r2SCAN with HSE06 band edges run on Y2WO6 (yttrium oxytungstate) [P2_12_12_1], nitrogen-for-oxygen substitution, site 4a at 0.18 0.64 0.82 (remark: further charges may be stable) finished: ZPL energy for electron capture by the 0 charge state = 2.83 eV, lattice reorganization energy λ (e⁻ capture, initial q = 0) = 1.48 eV, average phonon energy ⟨ħω⟩ for electron trapping at a defect of charge 0 = 50 meV, lower bound on the Huang–Rhys factor S for electron capture in charge state 0 = 29.5, classical energy barrier to non-radiative electron capture by the defect in charge state 0 = 0.31 eV, emission maximum assuming radiative electron capture by a center of charge 0 = 1.35 eV
r²SCAN run on La4Pd3Ga [Pmm2], (001) face, La-terminated, with Ga beneath finished: WF = 2.70 eV
r2SCAN with HSE06 band edges run on Ca3Al3NbSi2O14 [P321], titanium-for-niobium substitution (remark: further charges may be stable) finished: number of singly occupied orbitals in the 0 charge state = 1, number of singly occupied orbitals in the -1 charge state = 0.00
r²SCAN run on MgAl2SiN4 [I-42m], (101) face, terminated by half a plane of Mg, with N beneath, from the bulk band edges finished: VBM depth below vacuum = 5.69 eV
r²SCAN run on In3AlN4 [Cm] finished: E_hull = 69 meV/atom, cohesive energy (E_coh) = 4.16 eV per atom, ρ_calc = 6.26 g/cm3
r²SCAN run on Ca19In8N7 [Fm-3m], neutral vacant nitrogen site, site 24e at 0.17 0 0, N-rich finished: E_f = 3.04 eV
r²SCAN run on ErNi4B [P6/mmm], (10-11) face, Ni-terminated, with Ni and 2 Ni beneath and, on the other side, Er-terminated, with Ni beneath finished: γ_avg = 2.27 J m⁻², average isotropic surface stress (positive = tensile) = 1.6 N/m
r2SCAN with HSE06 band edges run on BiMg2O2(PO4) [Pnma], hydrogen at an interstitial site finished: (+/-) defect level above the top of the valence band = 3.63 eV, (+/-) defect level below the bottom of the conduction band = 1.45 eV
HSE run on InP (indium phosphide), carbon-for-phosphorus substitution adjacent to a carbon-for-phosphorus substitution finished: total magnetic moment in charge state +2 = 0 Bohr magnetons, total magnetic moment in charge state -2 = 0 Bohr magnetons
r2SCAN with HSE06 band edges run on ZnGaON [Pca2_1], hydrogen at an interstitial site, in the growth that favours it most finished: defect formation energy at mid-gap = 1.08 eV
r2SCAN+U run on Sc3VO6 [R-3], (10-11) surface, ending in half a plane of V over O finished: azimuthally averaged tensile surface stress = 0.5 N/m
r²SCAN run on AlB2 (aluminum diboride) [P6/mmm], dilute niobium-for-aluminum substitution finished: solution energy E_sol at solute saturation = 0.67 eV, volume change of the host lattice = 2.0 Å³ per solute atom